Simulation summary

Formula & Symmetry & Case & Method & Remark & Defect formation energy [eV] \\
\hline
PdTa2Te6 & C2/m & neutral Ta vacancy, 27-atom cell, from the pure elements & optB86b-vdW & doubtful: it includes the strain energy of another functional's geometry & 2.77 \\
Mn$_2$AuS$_4$ & Fd$\bar{3}$m & point defect Au$_\text{S}^{0}$, supercell size: 28 atoms, reference: pure elements & r²SCAN & doubtful & 1.34 \\
Ru$_3$CoNi$_2$Al$_6$ & I4/mmm & point defect Ru$_\text{Al}^{0}$ (8-fold site), supercell size: 24 atoms, reference: pure elements & r²SCAN & - & 2.83 \\
IrPd$_3$Ni$_4$Si$_8$ & Cm & point defect H$_\text{i}^{0}$, supercell size: 32 atoms, reference: pure elements & r²SCAN+rVV10 & - & 0.88 \\
Cs$_2$CaCd$_2$Te$_4$ & C2/m & point defect V$_\text{Te}^{0}$ (3-fold site), supercell size: 36 atoms, reference: pure elements & HSE & - & 2.48 \\
W$_2$TiMoTe$_8$ & Pmm2 & point defect V$_\text{Te}^{0}$ (next to 2 Mo and 1 W), supercell size: 24 atoms, reference: pure elements & rVV10 & - & 2.87 \\
BaCu2Al3 & P6/mmm & neutral Cu-on-Al antisite, 36-atom cell, from the pure elements & r²SCAN+rVV10 & - & 0.70 \\
Nb$_{11}$W & Immm & point defect V$_\text{Nb}^{0}$ (site 3 of 5), 36-atom supercell, Nb-rich conditions & r²SCAN & - & 3.45 \\
SnGeSSe$_3$ & C2/m & point defect V$_\text{Se}^{0}$ (site 3 of 3), supercell size: 24 atoms, reference: pure elements & r²SCAN+D3(BJ) & - & 0.86 \\
Ge$_4$Bi$_3$InTe$_{10}$ & Pm & point defect V$_\text{Ge}^{0}$ (site 3 of 4), supercell size: 36 atoms, reference: pure elements & r²SCAN & doubtful: it includes the strain energy of another functional's geometry & 0.75 \\
ordered Ga$_{0.4}$Al$_{0.6}$ & R$\bar{3}$m & point defect V$_\text{Al}^{0}$ (next to 9 Al and 3 Ga), 65-atom supercell, Al-rich conditions & LDA & doubtful: it includes the strain energy of another functional's geometry & 0.55 \\
Ba$_4$GeBr$_4$ & C2/m & point defect Ge$_\text{Br}^{0}$ (5-fold site), supercell size: 27 atoms, reference: pure elements & GGA-PBEsol & - & 4.40 \\
Pd$_2$AuZn & P4/mmm & point defect Pd$_\text{Zn}^{0}$, supercell size: 32 atoms, reference: pure elements & HSE & doubtful: it includes the strain energy of another functional's geometry & 1.44 \\
TlIn4I5 & R-3m & neutral In-on-I antisite (site 1 of 3), 30-atom cell, from the pure elements & r²SCAN & - & 2.85 \\
PdCu$_5$Zn$_6$ & Cmmm & point defect V$_\text{Zn}^{0}$ (next to 6 Cu, 2 Pd and 4 Zn), supercell size: 36 atoms, reference: pure elements & r²SCAN & - & 1.24 \\
TiNb$_2$Ru$_6$Al$_3$ & I4/mmm & point defect Ru$_\text{Nb}^{0}$, supercell size: 24 atoms, reference: pure elements & rev-vdW-DF2 & doubtful: it includes the strain energy of another functional's geometry & 2.19 \\
Ca2PtAuN & P4/mmm & neutral Pt vacancy, 30-atom cell, from the pure elements & r²SCAN & - & 1.95 \\
Y$_6$Ge$_2$BiTe$_3$ & C2/m & point defect V$_\text{Y}^{0}$ (next to 3 Ge and 3 Te), supercell size: 36 atoms, reference: pure elements & PET-MAD-S 1.6 (machine-learned potential) & - & 4.17 \\
Hf3S3Se2Te & P3m1 & neutral Hf vacancy (next to 3 S), 36-atom cell, from the pure elements & r²SCAN+rVV10 & doubtful: it includes the strain energy of another functional's geometry & 5.02 \\
SrTe$_2$ & I4/mcm & point defect Li$_\text{i}^{0}$, 48-atom supercell, Te-rich conditions & vdW-DF3-opt1 & doubtful: it includes the strain energy of another functional's geometry & -0.61 \\
CaMg8Al4 & C2/m & neutral Mg-on-Al antisite, 26-atom cell, from the pure elements & GGA-PBEsol & - & 0.22 \\
In$_5$AlAs$_4$Sb$_2$ & P3m1 & point defect F$_\text{i}^{0}$, supercell size: 36 atoms, reference: pure elements & r²SCAN+D4 & doubtful: it includes the strain energy of another functional's geometry & -2.71 \\
CdZnTe2 & P3m1 & neutral Zn interstitial, 36-atom cell, from the pure elements & GGA-PBEsol & - & 1.56 \\
MoCo$_3$Si$_5$ & I$\bar{4}$m2 & point defect Si$_\text{Co}^{0}$ (next to 8 Si), supercell size: 36 atoms, reference: pure elements & SevenNet-l3i5 (machine-learned potential) & - & 1.71 \\
NbMo$_7$ & R$\bar{3}$m & point defect V$_\text{Mo}^{0}$ (site 3 of 3), 32-atom supercell, Mo-rich conditions & LDA & doubtful: it includes the strain energy of another functional's geometry & 3.83 \\
NiSi2 & I4/mmm & neutral Ni-on-Si antisite, under -0.75% of biaxial strain in the (001) plane, 24-atom cell, Ni-rich & GGA-PBEsol & - & -0.92 \\
In5GaAs3Sb3 & Cm & neutral In vacancy (site 4 of 5), 36-atom cell, from the pure elements & r²SCAN & - & 2.95 \\
BaMgSiS4 & P21/m & neutral S interstitial, 28-atom cell, from the pure elements & SevenNet-0 (machine-learned potential) & - & 0.51 \\
Sr$_5$Au$_2$Ga & Fmmm & point defect V$_\text{Sr}^{0}$ (4-fold site), supercell size: 32 atoms, reference: pure elements & r²SCAN+D3(BJ)-ATM & doubtful: it includes the strain energy of another functional's geometry & 0.75 \\
BaCoS$_2$O$_8$ & R$\bar{3}$ & point defect V$_\text{Ba}^{0}$, supercell size: 48 atoms, reference: pure elements & GGA-PBEsol & - & 7.55 \\
Cs2AgIrCl6 & Fm-3m & neutral Cu interstitial, 30-atom cell, from the pure elements & vdW-DF & doubtful: it includes the strain energy of another functional's geometry & 2.56 \\
TiCr$_2$Mn & F$\bar{4}$3m & point defect V$_\text{Ti}^{0}$, supercell size: 32 atoms, reference: pure elements & MACE-MPA-0 (machine-learned potential) & - & 2.82 \\